{"compound": "rhombohedral Li2Si", "space_group": "R-3m", "system": "after r2SCAN structural relaxation", "method": "LAK + Boltzmann transport with a constant mean free path", "remark": "the same calculation in r2SCAN missed its lab check; so anisotropic that a polycrystal's value can lie far from the mean", "apparent carrier concentration from the magnitude of the mean Hall coefficient at 295 K [×10²² cm⁻³]": 1.90, "Hall mobility at 295 K divided by the mean free path in nm [cm²/(V s)]": 1.41}
{"compound": "Mn at the fcc Cu Σ5 (310)[001] symmetric tilt GB", "system": "one Cu atom replaced by solute per 0.81 nm² of GB, 3.3 Å from the boundary plane", "method": "r2SCAN", "remark": "this method missed its lab check", "energy change on moving the solute from a substitutional site in bulk Cu to the segregation site [eV]": 0.04}
{"compound": "oxygen vacancy in amorphous In–Ga–Zn–O (In:Ga:Zn = 4:1:1)", "system": "average over sites", "method": "r2SCAN", "remark": "a learned potential made the glass; not checked against measurements", "smallest single-jump barrier for the vacancy to move, charge +2 [eV]": 0.55}
{"compound": "Ru(0001)-(2×2) with 0.25 ML of O in hcp sites", "system": "surface Ru atom (bonded to O and 9 Ru, and to Cl of the adsorbate; 1.1 Å below the adsorbate-free surface's top heavy atom; one of 2 alike) beside reacted SOCl2 (split into OS (on Ru) and 2 × Cl (on Ru)), adsorbed at an areal density of 0.99/nm²", "method": "r2SCAN ΔSCF on r2SCAN+rVV10 geometries", "remark": "other products may be lower", "binding energy E_b of the ruthenium 3d5/2 level with respect to the Fermi energy after calibration to one experimental line [eV]": 280.12, "ΔBE(Ru 3d5/2) vs. the substrate peak [eV]": 0.13, "Ru 3d5/2 CLS in the initial-state approximation, relative to the substrate peak [eV]": 0.19, "final-state contribution to the Ru 3d5/2 core-level shift relative to the substrate peak [eV]": -0.06}
{"compound": "4-atom Ru cluster on the bare RuO2(110) surface", "system": "adsorbed without reacting with the surface", "method": "r2SCAN+rVV10", "remark": "this method missed its lab check; the slab's magnetism may be an artefact", "energy of the heaped or upright form less the flat-lying form [eV]": 1.24}
{"compound": "Si_Al + C_N complex at the (10-10)-plane 180° domain wall in wurtzite AlN", "system": "zigzag IDB*, q = 0, defect sites (0.333, 0.667, 0) and (0.333, 0.667, -0.5) in the nonpolar parent cell, 1 defect per 93 Å²", "method": "HSE06 on r2SCAN+rVV10 geometries", "remark": "not checked against measurements", "defect binding energy at the domain wall, where positive values favor binding [eV]": 0.125, "absolute difference in defect energy between the two domains [eV]": 0.742}
{"compound": "fcc Au Σ29(520)/[001] symmetric tilt boundary", "method": "PBEsol", "remark": "not checked against measurements; may depend on the cell's size", "separation energy [J/m²]": 1.94}
{"compound": "cubic Mo", "space_group": "Im-3m", "system": "substitutional Nb (Mo site) at the 1/2⟨111⟩ dislocation of screw character, 1/2⟨111⟩ dislocation, line along ⟨111⟩, one defect every 8.1 Å along the dislocation", "method": "r2SCAN on PBEsol geometries", "remark": "this method missed its lab check in other metals; only the best place tried, as it's hardly bound or is repelled", "binding energy to the dislocation (positive = attractive) [eV]": 0.03}
{"compound": "(100)-(2×1) Si0.5Ge0.5 with one Cl on each dimer atom", "system": "etch step (*Ge)GeCl3 → *GeCl + GeCl2(g) (GeCl2 leaving; once the site has reacted with 2 Cl2), Ge site, starting bond distances to Cl/Cl/Cl/Ge = 2.17/2.17/2.18/2.57 Å, 1.22 nm² cell", "method": "HSE06-D3(BJ)//r2SCAN+rVV10 with a ωB97M-V cluster correction", "remark": "r2SCAN+rVV10 missed its lab check on barriers; a lower path may exist; includes the strain of a crowded layer; one random arrangement of the alloy", "activation energy barrier [eV]": 0.57, "energy barrier of the back reaction from the adsorbed products [eV]": 0.89, "largest cumulative energy rise from any state to a later one on the reaction and desorption pathway [eV]": 0.57}
{"compound": "wurtzite ZnO with Ca on 16.7% of the cation sites", "system": "stress-free, one quasi-random Zn40Ca8O48 cell", "method": "r2SCAN+rVV10", "remark": "not checked against measurements", "low-frequency dielectric constant for E ⊥ c, clamped cell": 8.37, "κ_33 (static, fixed strain)": 9.85}
{"compound": "wurtzite AlN with La on 16.7% of the cation sites", "system": "(0001) film at +2% biaxial strain, one quasi-random Al40La8N48 cell", "method": "r2SCAN", "remark": "not checked against measurements", "lattice parameter a [Å]": 3.316, "c lattice parameter [Å]": 5.130}
{"compound": "amorphous oxide with a metal composition of In:Ga:Zn = 2:1:2", "system": "O atom (bonded to 2 In, 1 Ga and 1 Zn at 1.86 to 2.35 Å), undefected host, quenched structure no. 4", "method": "r2SCAN with semicore states", "remark": "such values missed their lab check; a learned potential made the glass", "C_Q(¹⁷O) [MHz]": -1.74}
{"compound": "a-Si3N4 slab terminated by NH2 (4.3 nm⁻²) and NH (4.3 nm⁻²)", "system": "reaction [C5H7O2]* + MoOF4 → F* + [C5H7O2]MoOF3 at a full inhibitor layer of acetylacetone (enol) (bound by Hacac + NH2* → C5H7O2* + NH3; 3.4 per nm²), less one molecule per cell,, cell footprint 1.16 nm², gas pressure set to 10 Pa", "method": "transition-state theory on rev-vdW-DF2//r2SCAN+rVV10", "remark": "not checked against measurements; an unconfirmed saddle; its edge-sharing tetrahedra may be unusually reactive; one patch of a glass that a learned potential made; the slab has a lower form; with estimated vibrations", "log10 of net reaction events per site per second at 250 °C, disregarding competing reactions": -12.9, "log10 of net reaction events per site per second at 400 °C, disregarding competing reactions": -10.1, "log10 of net reaction events per site per second at 550 °C, disregarding competing reactions": -8.3}
{"compound": "α-cristobalite SiO2(101) surface with a single-silanol density of 4.9 nm⁻²", "system": "reaction O-SiCl3* + H → O-SiCl2* + HCl (ligand's removal by a hydrogen atom; following O-H* + SiCl4 → O-SiCl3* + HCl; the grafted Si is bonded to one O of the surface), slab model with a 1.63 nm² lateral cell", "method": "transition-state theory on RPBE//r2SCAN+rVV10", "remark": "not checked against measurements", "base-10 logarithm of the per-site rate (s⁻¹, per free site) of barrier crossing from the gas at 1 Torr and 100 °C": -1.7, "base-10 logarithm of the per-site rate (s⁻¹, per free site) of barrier crossing from the gas at 1 Torr and 200 °C": -0.2, "base-10 logarithm of the per-site rate (s⁻¹, per free site) of barrier crossing from the gas at 1 Torr and 300 °C": 0.9, "base-10 logarithm of the per-site rate (s⁻¹, per free site) of barrier crossing from the gas at 1 Torr and 400 °C": 1.6}
{"compound": "clean strained Ge(001)-(2×1), ε_∥ = +1.5%", "system": "reaction AsH3(g) → AsH2* + H* (dissociative adsorption) at the two atoms of one dimer (bare Ge and bare Ge), slab model with a 2.64 nm² lateral cell", "method": "r2SCAN+rVV10", "As-Ge internuclear distance across the new bond in the optimized product structure [Å]": 2.45, "H-Ge internuclear distance across the new bond in the optimized product structure [Å]": 1.54}
{"compound": "Mo at the Σ5 (210)[001] symmetric tilt grain boundary of Rh (fcc)", "system": "taking the place of rhodium atoms, 1.24 solute atoms per square nanometre", "method": "r2SCAN", "shortest Mo-Rh contact [Å]": 2.33, "Mo solute Bader net charge [e]": 1.07, "change in grain boundary normal expansion with respect to the clean boundary [Å]": 0.00}